Formula, Symmetry, System, Theory, Remark, Principal ¹¹B hyperfine value (smallest in size) [MHz], Principal ¹¹B hyperfine value (middle in size) [MHz], Principal ¹¹B hyperfine value (largest in size) [MHz], Core-polarization part of the isotropic ¹¹B hyperfine coupling [MHz]
h-BN, P63/mmc, "C on N's site next to O on N's site, at the measured lattice, charge +1, spin 1/2, about Cs symmetry, nucleus: B with 1 N at 1.40 Å, 1 C at 1.49 Å and 1 O at 1.49 Å, 1.49 Å from the atom with the most spin", HSE06, in a test radical the isotropic part was over 25% off the all-electron value, -15.8, -20.8, -27.3, -3.18